According to rev-vdW-DF2, BHCl_ads on ruthenium (0001) has a shortest bond from adsorbate B to surface Ru of 2.09 Å, a shortest bond from adsorbate H to surface Ru of 1.76 Å, a shortest bond from adsorbate Cl to surface Ru of 2.60 Å, a B-H bond length within the adsorbate of 1.37 Å and a B-Cl bond length within the adsorbate of 1.83 Å.